When NaMg5 (P-62m) is calculated with r²SCAN (remark: doubtful), the mixing energy relative to Na and Mg in the P63/mmc structure is 65.74 meV atom⁻¹.